Simulation summary

According to r2SCAN, BaSr2Zn3O6 in C2 (at 6 GPa) (remark: without LO-TO splitting) has a highest phonon wavenumber at q = 0 (without LO–TO splitting) of 697 cm^-1.
According to r2SCAN, ordered Sc0.25In0.25Al0.5N in R-3m (10 GPa) (remark: without LO-TO splitting) has a highest phonon wavenumber at q = 0 (without LO–TO splitting) of 777 cm^-1.
According to vdW-DF2, Ti2NbTe2 in I4/mmm has a ΔHf of -0.4 eV per atom.
According to PET-MAD-S 1.6+D3(BJ) (machine-learned potential), BSi2As in I-42d (+1.5% biaxial strain in the (001) plane) has a V/N of 16 A^3/atom.
At the PBEsol level, CsZnTlH4 in I4mm shows a me* of 0.56 m0.
According to HSE06, gallium(III) arsenate in I-4 has a calculated E_gap of 5.7 eV.
According to r2SCANh, Sc2InAlN4 in P3m1 has a calculated lowest direct bandgap of 2.845 eV.
According to PBEsol, La2CuZn in Pmm2 (remark: without LO-TO splitting) has a highest phonon wavenumber at q = 0 (without LO–TO splitting) of 160 cm^-1.
According to r2SCAN, NaZr2BiTe2 in R-3m (1.5 GPa) has a volumetric change of -2.909 %.
At the r2SCAN-L level, ordered Zr0.5Ti0.5MoN in Pm shows a density of states within about 0.2 eV of the Fermi energy of 0.576 states/eV per atom.
According to r2SCAN, AgHg2I5 in P1 has an average high-frequency dielectric constant of 4.731 and a zero-frequency electronic refractive index (directional average) of 2.175.
According to SevenNet-l3i5 (machine-learned potential), ScInSb2Te6 in Imm2 has a ΔHf of -0.3 eV per atom.
At the RPA@r2SCAN level, HfCo2B2 in I4/mmm shows a ΔHf of -0.6 eV per atom.
According to SevenNet-l3i5 (machine-learned potential), NiPtAl2 in P4/mmm (uniaxial strain ε = -0.8% along [001]) (remark: doubtful: it relaxed to a cell whose proportions differ from the given one's by over 8%; without LO-TO splitting) has a highest phonon wavenumber at q = 0 (without LO–TO splitting) of 335 cm^-1.
At the PET-OMAD-S (machine-learned potential) level, Ga2AlBi3 in Pmm2 shows a V/N of 32 A^3/atom.
According to PET-MAD-S 1.6 (machine-learned potential), Na3ClF2 in P-3m1 has a Voigt–Reuss–Hill shear modulus of 24.82 GPa, a Hill-averaged Young's modulus of 61.93 GPa, an elastic stiffness coefficient c11 of 72.25 GPa, an elastic stiffness coefficient c12 of 25.57 GPa, an elastic stiffness coefficient c13 of 27.18 GPa and an elastic stiffness coefficient c33 of 63.68 GPa.